Simulation summary

Q: What does hybrid DFT (HSE06) give for the C_Si–C_Si center in beta-N4Si3 in P6_3/m (charge +1, spin 1/2, about Cs symmetry, nucleus: Si with 4 N at 1.72 to 1.76 Å, 3.11 Å from the atom with the most spin, mean of 2 alike) (remark: the isotropic part lacks core polarization)?
A: The eigenvalue of A(²⁹Si) closest to zero is 1.75 MHz, the ²⁹Si principal hyperfine coupling constant (intermediate in magnitude) is 3.50 MHz and the ²⁹Si principal hyperfine coupling constant of largest magnitude is 3.54 MHz.

Q: What does hybrid DFT (HSE06) give for interstitial Mn in diamond cubic Si in Fd-3m (charge +1, spin 2, about C3v symmetry, nucleus: Si with 4 Si at 2.35 to 2.36 Å, 4.75 Å from the atom with the most spin) (remark: the isotropic part lacks core polarization)?
A: The eigenvalue of A(²⁹Si) closest to zero is 2.31 MHz, the ²⁹Si principal hyperfine coupling constant (intermediate in magnitude) is 3.27 MHz and the ²⁹Si principal hyperfine coupling constant of largest magnitude is 3.27 MHz.

Task: estimate the hybrid DFT (HSE06) result for the C_N–v_O center in sinoite (N2OSi2) (charge +2, spin 1/2, about C1 symmetry, nucleus: Si with 1 O at 1.62 Å and 3 N at 1.71 to 1.74 Å, 4.46 Å from the atom with the most spin) (remark: the isotropic part lacks core polarization).
Answer: eigenvalue of A(²⁹Si) closest to zero -4.67 MHz, ²⁹Si principal hyperfine coupling constant (intermediate in magnitude) -4.77 MHz and ²⁹Si principal hyperfine coupling constant of largest magnitude -7.03 MHz

Q: What does hybrid DFT (HSE06) give for the O_C–F_i center in 4H-CSi in P6_3mc (4H polytype, charge 0, spin 1/2, on the quasi-cubic site of C, about Cs symmetry, nucleus: Si with 4 C at 1.87 to 1.89 Å, 2.73 Å from the atom with the most spin, mean of 2 alike) (remark: the isotropic part lacks core polarization)?
A: The eigenvalue of A(²⁹Si) closest to zero is -6.36 MHz, the ²⁹Si principal hyperfine coupling constant (intermediate in magnitude) is -6.55 MHz and the ²⁹Si principal hyperfine coupling constant of largest magnitude is -11.9 MHz.

Q: What does hybrid DFT (HSE06) give for B on Si's site next to Mg on Si's site in α-quartz SiO2 in P3221 (charge 0, spin 1/2, about C1 symmetry, nucleus: Si with 4 O at 1.59 to 1.72 Å, 2.43 Å from the atom with the most spin) (remark: the isotropic part lacks core polarization)?
A: The eigenvalue of A(²⁹Si) closest to zero is 10.9 MHz, the ²⁹Si principal hyperfine coupling constant (intermediate in magnitude) is 12.5 MHz and the ²⁹Si principal hyperfine coupling constant of largest magnitude is 13.3 MHz.